Within the Bethe-Salpeter equation for an X-ray absorption spectrum (on r2SCAN's bands), Zn2PN3 [Cmc2_1, no. 36] (remark: at one of N's 2 sites) is found to have a Bethe–Salpeter N 1s photoabsorption cross section at the lowest-energy peak of 3.13 Mb.
Within the Bethe-Salpeter equation for an X-ray absorption spectrum (on r2SCAN's bands), Ga2ZnGeN4 [I-42m, no. 121] is found to have a Bethe–Salpeter N 1s photoabsorption cross section at the lowest-energy peak of 3.18 Mb.
ZnAlON [Pmc21] was studied in the Bethe-Salpeter equation for an X-ray absorption spectrum (on r2SCAN's bands), where its Bethe–Salpeter N 1s photoabsorption cross section at the lowest-energy peak equals 2.37 Mb.
MoZn3N4 [Pmn2_1, no. 31] was studied in the Bethe-Salpeter equation for an X-ray absorption spectrum (on r2SCAN's bands) (remark: at one of N's 3 sites), where its Bethe–Salpeter N 1s photoabsorption cross section at the lowest-energy peak equals 1.83 Mb.
ordered Ga0.5Al0.5N [Pna2_1, no. 33] (element: N, site: N2) was studied in the Bethe-Salpeter equation for an X-ray absorption spectrum (on r2SCAN's bands), where its Bethe–Salpeter N 1s photoabsorption cross section at the lowest-energy peak equals 2.57 Mb.